First-principles data

## reaction Ru(tmm)* + O* → Ru(CH2C(CH)CH2)* + OH* on Ru(10-11), tmm: trimethylenemethane
rev-vdW-DF2 results
length of the breaking C-H bond in the transition state: 1.48 angstrom
H-O bond length in the transition state (forming bond): 1.20 angstrom
imaginary frequency of the transition state (magnitude, rigid slab): 1471 cm-1
net atomic Bader charges summed over the adsorbate in the transition state: -1.08 e
ZPE correction to E_a,fwd: -0.18 eV

## bond scission of adsorbed C2H2 that gives CHC* and H* on molybdenum (321)
rev-vdW-DF2 results
length of the breaking C-H bond in the transition state: 1.55 angstrom
imaginary frequency of the transition state (magnitude, rigid slab): 1006 cm-1
net atomic Bader charges summed over the adsorbate in the transition state: -1.46 e
ZPE correction to E_a,fwd: -0.17 eV